| compound | space group | method | remark | result |
|---|---|---|---|---|
| zinc tin bromide ZnSnBr6 | R3 | PBE+D3(BJ) | doubtful | directionally averaged hole effective mass (harmonic mean) 1.184 m₀ |
| In3P2As | Imm2 | revPBE | - | directionally averaged hole effective mass (harmonic mean) 0.103 m₀ |
| MgTiO3 | C2/m | DFT (LDA) | - | directionally averaged hole effective mass (harmonic mean) 2.606 m₀ |
| MgCdZn3Se5 | Imm2 | DFT (LDA) | - | directionally averaged hole effective mass (harmonic mean) 0.247 m₀ |
| lead zirconium tin oxide Pb2ZrSnO6 | P4mm | DFT-PBE | - | directionally averaged hole effective mass (harmonic mean) 1.216 m₀ |
| KLaZrTiO6 | I-4 | DFT (r2SCAN) | doubtful | directionally averaged hole effective mass (harmonic mean) 1.307 m₀ |
| BiScSb2Se2Te4 | Pm | DFT-PBEsol | - | directionally averaged hole effective mass (harmonic mean) 0.394 m₀ |
| hafnium titanium vanadium oxide Hf2TiVO8 | Cm | DFT-PBE | doubtful | directionally averaged hole effective mass (harmonic mean) 6.767 m₀ |
| indium gallium aluminum oxide InGaAl2O6 | Cm | DFT-PBE | - | directionally averaged hole effective mass (harmonic mean) 2.903 m₀; excess enthalpy over a mechanical mixture of Cm GaAlO3 and Cm InAlO3 -32.01 meV/atom |
| indium gallium aluminum arsenide InGa2Al3As6 | P1 | DFT-PBE | - | directionally averaged hole effective mass (harmonic mean) 0.138 m₀ |
| scandium aluminum indium oxide ScAlIn2O6 | Cm | DFT (LDA) | - | directionally averaged hole effective mass (harmonic mean) 3.164 m₀ |
| LiH4N3C3O4 | P-1 | PBE+D3(BJ) | doubtful | directionally averaged hole effective mass (harmonic mean) 5.336 m₀ |